Calculated properties

AgAl (space group P21/m), neutral Al-on-Ag antisite (site 1 of 2), 32-atom cell by r²SCAN -> mean outward shift of the defect site's first shell of neighbours -0.004 Å, largest shift of a host atom 0.096 Å
monoclinic Pd2Cu3 (space group C2/m, no. 12), neutral point defect v_Cu (site 2 of 2), 30-atom host supercell by r²SCAN -> mean outward shift of the defect site's first shell of neighbours -0.016 Å, largest shift of a host atom 0.093 Å
triclinic Y6Si2SbTe3 (space group P-1, no. 2), neutral point defect v_Y (next to 3 Si and 3 Te), 36-atom host supercell by r²SCAN -> mean outward shift of the defect site's first shell of neighbours 0.048 Å, largest shift of a host atom 0.066 Å
TaMoS3Se (space group P-3m1), neutral S vacancy (site 1 of 3), 36-atom cell by r2SCAN+rVV10 -> mean outward shift of the defect site's first shell of neighbours 0.034 Å, largest shift of a host atom 0.139 Å
monoclinic Hf4Nb2C3N3 (space group P2/m, no. 10), neutral point defect v_Hf (site 1 of 2), 24-atom host supercell by r²SCAN -> mean outward shift of the defect site's first shell of neighbours 0.094 Å, largest shift of a host atom 0.120 Å
hexagonal ScCuIn (space group P63/mmc, no. 194), neutral point defect v_In, 36-atom host supercell by r²SCAN -> mean outward shift of the defect site's first shell of neighbours -0.022 Å, largest shift of a host atom 0.285 Å
tetragonal ScPd5S (space group P4/mmm, no. 123), neutral point defect v_Pd (11-fold site), 28-atom host supercell by r²SCAN -> mean outward shift of the defect site's first shell of neighbours -0.026 Å, largest shift of a host atom 0.045 Å
tetragonal Zr2MoSi2 (space group P4/mbm, no. 127), neutral point defect v_Si, 30-atom host supercell by r²SCAN -> mean outward shift of the defect site's first shell of neighbours -0.024 Å, largest shift of a host atom 0.081 Å
NpS (space group Fm-3m), neutral Np vacancy, 32-atom cell by GGA-PBEsol -> mean outward shift of the defect site's first shell of neighbours -0.015 Å, largest shift of a host atom 0.015 Å
tetragonal WCr2PtN (space group P4/mmm, no. 123), neutral point defect v_Pt, 40-atom host supercell by GGA-PBEsol -> mean outward shift of the defect site's first shell of neighbours -0.154 Å
trigonal SrPt2O6 (space group P-31m, no. 162), neutral point defect v_Pt, 27-atom host supercell by r²SCAN -> mean outward shift of the defect site's first shell of neighbours 0.244 Å, largest shift of a host atom 0.351 Å
Cs2ThBr5I (space group I4mm), neutral I-on-Br antisite (5-fold site), 36-atom cell by HSE -> mean outward shift of the defect site's first shell of neighbours 0.086 Å, largest shift of a host atom 0.086 Å